According to PBEsol, TaRhAl5 (space group P4/mmm) (on the lattice of ZrRhAl5) has a bulk modulus of 112 GPa.

At the MACE-MPA-0 (machine-learned potential) level, hexagonal In$_2$PSn (space group P6$_3$/mmc, #194) shows a bulk modulus of 47 GPa.

At the r²SCAN level, Nb4Ta3Mo2 (space group P-3m1) (on the lattice of Nb4W3Mo2) shows a bulk modulus of 236 GPa.

At the r²SCAN level, Ti2Nb3Ru5 (space group P4/mmm) shows a bulk modulus of 241 GPa.

At the MACE-MPA-0 (machine-learned potential) level, monoclinic Ba$_3$Ge$_2$Pb$_2$Zn$_2$ (space group Cm, #8) shows a bulk modulus of 33 GPa.

According to r²SCAN, orthorhombic AgPd$_2$Sr$_2$ (space group Immm, #71) has a bulk modulus of 59 GPa.

According to PBEsol, orthorhombic In$_3$Ti$_5$ (space group Cmmm, #65) has a bulk modulus of 110 GPa.

At the PBEsol level, UCoGa (space group P-62m) shows a bulk modulus of 152 GPa.